First-principles data

crystal; space group; case; functional; remark; result
VCoGe; P63/mmc; -2.4% biaxial strain in the (0001) plane; r²SCAN; -; strain normal to the (0001) plane 2.412 %
B11 TiAu; P4/nmm; -; vdW-DF3-opt2; without LO-TO splitting; top optical phonon 284 cm⁻¹
Sc4In3N7; R-3m; -; r²SCAN; -; hole mass (harmonic mean over directions) 0.425 m_e
MgCd2ZnSSe3; Pm; -; PET-OMAD-S (machine-learned potential); without LO-TO splitting; top optical phonon 305 cm⁻¹
Cu2Al2SeSTe2; C2; uniaxial strain ∥ [010]: -1.5%; r²SCAN; -; volume 23.4 Å³ per atom
HfV3Si2C2; P3m1; -; PBEsol+DMFT; -; "largest lasting moment of a d shell in the paramagnet 0.220 μB; largest instantaneous moment of a d shell 1.782 μB; mass enhancement of the quasiparticles 1.198"
Rb3AuI2; Immm; -; PET-OMAD-S (machine-learned potential); -; energy of formation -1.07 eV per atom
Rb2ZrBr6; Fm-3m; -; LDA; -; "mean electronic relative permittivity 3.582; long-wavelength refractive index (mean over directions) 1.893; birefringence (extraordinary less ordinary index) 0.000"
Ca2PBr; R-3m; on the lattice of Ca2PI; LDA; -; "elastic constant C33 48.56 GPa; elastic constant C44 11.60 GPa; Poisson's ratio (Hill average) 0.240; longitudinal speed of sound in a polycrystal 4.232 km/s; transverse speed of sound in a polycrystal 2.475 km/s; elastic Debye temperature 271.4 K"
SrGa3Si; I4mm; -; PBEsol+D3(BJ); doubtful; density of states within about 0.2 eV of the Fermi level 0.228 states/eV per atom
BaPtGaSn2; I4mm; -; optB86b-vdW; -; computed band gap 0.00 eV
Ti3Pd2Zn; P4mm; -; LDA; -; "density of states within about 0.2 eV of the Fermi level 0.931 states/eV per atom; spin polarisation near the Fermi level -5.05 %; largest spin moment on one atom 0.228 μB"